Computed values

Task: estimate the MACE-MPA-0 (machine-learned potential) result for hexagonal CaCuPH in P6_3mc.
Answer: lowest optical-branch frequency at the BZ center (negative for an imaginary mode) 70.93 1/cm

Q: What does DFT-PBEsol give for Si in C2/m (+3.6% biaxial strain in the (010) plane, other dimensions held)?
A: The lowest optical-branch frequency at the BZ center (negative for an imaginary mode) is 94.49 1/cm.

Q: What does SevenNet-0+D3(BJ) (machine-learned potential) give for tetragonal NaAlSiO4 in I-4?
A: The lowest optical-branch frequency at the BZ center (negative for an imaginary mode) is 138.4 1/cm.

Q: What does MACE-MPA-0 (machine-learned potential) give for tetragonal MnCoPd2Pt8 in I4mm?
A: The lowest optical-branch frequency at the BZ center (negative for an imaginary mode) is 53.83 1/cm.

Q: What does PET-OMat-S (machine-learned potential) give for tetragonal Mn2Pd3Al in P4mm?
A: The lowest optical-branch frequency at the BZ center (negative for an imaginary mode) is 90.73 1/cm.

Task: estimate the MACE-MPA-0 (machine-learned potential) result for rhombohedral InGa6Sb5As2 in R3m.
Answer: lowest optical-branch frequency at the BZ center (negative for an imaginary mode) 24.70 1/cm

Task: estimate the r2SCAN+rVV10 result for tetragonal HgMoO4 in I4_1/a.
Answer: lowest optical-branch frequency at the BZ center (negative for an imaginary mode) 75.98 1/cm

Q: What does DFT-HSE06 give for Nb3Mo2Al in P4/mmm?
A: The lowest optical-branch frequency at the BZ center (negative for an imaginary mode) is 103.6 1/cm.

Task: estimate the SevenNet-0 (machine-learned potential) result for Li2CdSiTe4 in P1.
Answer: lowest optical-branch frequency at the BZ center (negative for an imaginary mode) 28.96 1/cm

Task: estimate the SevenNet-l3i5 (machine-learned potential) result for CoNi4 in R-3m.
Answer: lowest optical-branch frequency at the BZ center (negative for an imaginary mode) 89.32 1/cm

Q: What does PET-OMat-S (machine-learned potential) give for orthorhombic IrNi6AgAl8 in Cmmm?
A: The lowest optical-branch frequency at the BZ center (negative for an imaginary mode) is 56.38 1/cm.

Q: What does PET-OMat-S (machine-learned potential) give for Mn3Al5 in P4/mmm?
A: The lowest optical-branch frequency at the BZ center (negative for an imaginary mode) is 102.8 1/cm.

Q: What does PET-OMat-S (machine-learned potential) give for tetragonal Sc2OsPd in P4/mmm?
A: The lowest optical-branch frequency at the BZ center (negative for an imaginary mode) is 111.1 1/cm.

Q: What does DFT-PBEsol give for orthorhombic PdLi4 in Immm?
A: The lowest optical-branch frequency at the BZ center (negative for an imaginary mode) is 92.39 1/cm.

Q: What does PET-OMat-S (machine-learned potential) give for orthorhombic PdO2F in C222_1?
A: The lowest optical-branch frequency at the BZ center (negative for an imaginary mode) is 93.79 1/cm.

Q: What does rVV10 give for triclinic C10H10Cl2CdN6O2 in P-1 (at 3 GPa)?
A: The lowest optical-branch frequency at the BZ center (negative for an imaginary mode) is 28.25 1/cm.

Task: estimate the MACE-MPA-0 (machine-learned potential) result for hexagonal NbVRh6 in P-6m2.
Answer: lowest optical-branch frequency at the BZ center (negative for an imaginary mode) 92.96 1/cm

Task: estimate the PET-OMat-S (machine-learned potential) result for CoNiCu6 in Cmmm.
Answer: lowest optical-branch frequency at the BZ center (negative for an imaginary mode) -64.22 1/cm

Q: What does DFT-PBEsol give for trigonal Al3P2As in P3m1 (at 4 GPa)?
A: The lowest optical-branch frequency at the BZ center (negative for an imaginary mode) is 68.94 1/cm, the orientationally averaged electronic relative permittivity εr,∞ is 8.609, the zero-frequency electronic refractive index (directional average) is 2.934 and the refractive index difference ne − no is 0.000.

Q: What does MACE-MPA-0 (machine-learned potential) give for BaAuNiF6 in C2?
A: The lowest optical-branch frequency at the BZ center (negative for an imaginary mode) is 24.84 1/cm.

Q: What does DFT-HSE06 give for tetragonal AgInGa5 in P4/mmm?
A: The lowest optical-branch frequency at the BZ center (negative for an imaginary mode) is 27.56 1/cm.

Q: What does DFT-r2SCAN give for tetragonal BaPtSi3 in I4mm (-4.5% (001) biaxial strain)?
A: The lowest optical-branch frequency at the BZ center (negative for an imaginary mode) is 123.5 1/cm.

Task: estimate the Stillinger-Weber (force field) result for Cd3HgSeTe3 in P3m1.
Answer: lowest optical-branch frequency at the BZ center (negative for an imaginary mode) 32.91 1/cm

Q: What does DFT-PBEsol give for Mg2SnCdTe4 in C2/m?
A: The lowest optical-branch frequency at the BZ center (negative for an imaginary mode) is 51.03 1/cm.

Task: estimate the DFT-PBEsol result for hexagonal CoPtCu6 in P-6m2.
Answer: lowest optical-branch frequency at the BZ center (negative for an imaginary mode) 89.68 1/cm

Task: estimate the rVV10 result for triclinic C24H15F6O8BiS8 in P-1.
Answer: lowest optical-branch frequency at the BZ center (negative for an imaginary mode) -1031 1/cm

Task: estimate the DFT-PBEsol result for SmSnO in P4/nmm.
Answer: lowest optical-branch frequency at the BZ center (negative for an imaginary mode) 37.74 1/cm

Q: What does PET-OMat-S (machine-learned potential) give for monoclinic V4CoSe8 in C2/m?
A: The lowest optical-branch frequency at the BZ center (negative for an imaginary mode) is 58.10 1/cm.

Q: What does PET-OMat-S (machine-learned potential) give for tetragonal Ti2NbAl5 in I4/mmm?
A: The lowest optical-branch frequency at the BZ center (negative for an imaginary mode) is 153.0 1/cm.

Task: estimate the DFT-PBEsol result for monoclinic Cd4S3Te in Pm.
Answer: lowest optical-branch frequency at the BZ center (negative for an imaginary mode) 28.57 1/cm

Q: What does PET-OMat-S (machine-learned potential) give for rhombohedral PdMnO2 in R-3m?
A: The lowest optical-branch frequency at the BZ center (negative for an imaginary mode) is -203.4 1/cm.

Task: estimate the rev-vdW-DF2 result for monoclinic CaClI in C2/m.
Answer: lowest optical-branch frequency at the BZ center (negative for an imaginary mode) 41.46 1/cm